Simulation summary

NbAu4 (space group I4/m) (-0.8% uniaxial strain along [001]) was studied in DFT (r2SCAN), where its density of states within about 0.2 eV of the Fermi level equals 0.878 states/eV per atom, its energy relative to the unstrained cell equals 0.332 meV/atom and its uniaxial stress, positive in tension equals -0.525 GPa.